Computed values

According to r2SCAN+rVV10, Rb2Pu2ZrS6 (C2/m) has a mean atoms-in-molecules (AIM) basin volume for Rb of 28.4 Å³, a mean atoms-in-molecules (AIM) basin volume for Pu of 20.4 Å³, a mean atoms-in-molecules (AIM) basin volume for Zr of 12.7 Å³ and a mean atoms-in-molecules (AIM) basin volume for S of 32.4 Å³.
According to r2SCAN+U, trigonal CeCrSbO₆ (P-31c) has a mean atoms-in-molecules (AIM) basin volume for Ce of 16.1 Å³, a mean atoms-in-molecules (AIM) basin volume for Cr of 7.6 Å³, a mean atoms-in-molecules (AIM) basin volume for Sb of 8.9 Å³ and a mean atoms-in-molecules (AIM) basin volume for O of 13.4 Å³.